Simulation summary

compound, symmetry, theory, result, lab value
AcCuSi, "P6_3/mmc, #194", r2SCAN, density 7.56 g/cm³; energy above competing phases -40 meV/atom; cohesive energy 4.62 eV/atom; states at Fermi level 0.28 per eV per atom, -
BrNbO2, "Pnma, #62", r2SCAN+rVV10, density 4.91 g/cm³; energy above competing phases -11 meV/atom; cohesive energy 5.86 eV/atom, -
ordered Mg0.5Zn0.5O, "R-3m, #166", r2SCAN+rVV10, density 5.36 g/cm³; energy above competing phases 38 meV/atom; cohesive energy 4.61 eV/atom, -
La3Ru, Pnma, PBE, density 6.94 g/cm³; energy above competing phases -1 meV/atom; cohesive energy 5.08 eV/atom; states at Fermi level 1.20 per eV per atom, -
Li4S4Si, "Pnma, #62", r2SCAN+rVV10, density 1.90 g/cm³; energy above competing phases -32 meV/atom; cohesive energy 3.96 eV/atom, "density 1.864 g/cm³ (orthorhombic, calculated from X-ray cell)"
Bi4O11V2, "Cm, #8", r2SCAN, density 7.64 g/cm³; energy above competing phases 11 meV/atom; cohesive energy 4.79 eV/atom, -
Br9Cs3Sc2, "P6_3/mmc, #194", r2SCAN+rVV10, density 4.19 g/cm³; energy above competing phases -41 meV/atom; cohesive energy 3.79 eV/atom, -
Cl6IrNa3, "P-31c, #163", r2SCAN, density 3.26 g/cm³; energy above competing phases 11 meV/atom; cohesive energy 3.35 eV/atom, -
Al2Cl8Mg, "C2/c, #15", r2SCAN+rVV10, density 2.16 g/cm³; energy above competing phases 20 meV/atom; cohesive energy 3.74 eV/atom, -
ZnS2O6F2, I-4, r2SCAN, density 2.44 g/cm³; energy above competing phases 58 meV/atom; cohesive energy 3.97 eV/atom, -
B4Ir4Sn, "P4_2/n, #86", r2SCAN, density 13.36 g/cm³; energy above competing phases 120 meV/atom; cohesive energy 6.41 eV/atom; states at Fermi level 0.27 per eV per atom, -
ScGaS3, Cmc21, r2SCAN+rVV10, density 3.22 g/cm³; energy above competing phases 13 meV/atom; cohesive energy 4.80 eV/atom, -
B2Ir2O, "I4/mmm, #139", PBE, density 9.98 g/cm³; energy above competing phases 303 meV/atom; cohesive energy 6.66 eV/atom; states at Fermi level 0.58 per eV per atom, -
Co2IPr2Si2, "P-4m2, #115", r2SCAN, density 5.98 g/cm³; states at Fermi level 0.388 per eV per atom, -
CuS4ScZn2, "R3m, #160", r2SCAN, density 3.96 g/cm³; energy above competing phases 84 meV/atom; cohesive energy 3.99 eV/atom, -
Ba2(PO4)I, Pbcm, r2SCAN, density 5.15 g/cm³; energy above competing phases 26 meV/atom; cohesive energy 5.45 eV/atom, -
Br3LiSr, "Pnma, #62", r2SCAN+rVV10, density 4.18 g/cm³; energy above competing phases -7 meV/atom; cohesive energy 3.76 eV/atom, -
Al4HoLa, "F-43m, #216", r2SCAN, density 5.40 g/cm³; energy above competing phases 32 meV/atom; states at Fermi level 0.82 per eV per atom, -
Rb2ZnO2, Ibam, r2SCAN, density 4.72 g/cm³; energy above competing phases 8 meV/atom; cohesive energy 3.14 eV/atom, -
Ba2CuIO2, "I4/mmm, #139", r2SCAN+rVV10, density 5.89 g/cm³; cohesive energy 4.76 eV/atom, -
TbZrP2, R-3m, r2SCAN, density 6.32 g/cm³; energy above competing phases 13 meV/atom; states at Fermi level 0.39 per eV per atom, -
Pd4RbSr, "F-43m, #216", LDA, density 8.69 g/cm³; states at Fermi level 0.43 per eV per atom, -
As2CuTb, "P4/nmm, #129", r2SCAN, density 8.26 g/cm³; energy above competing phases -37 meV/atom; states at Fermi level 0.19 per eV per atom, -
half-Heusler MgPtSb, -, r2SCAN+rVV10, density 9.19 g/cm³; energy above competing phases -92 meV/atom; cohesive energy 4.34 eV/atom; states at Fermi level 0.40 per eV per atom, -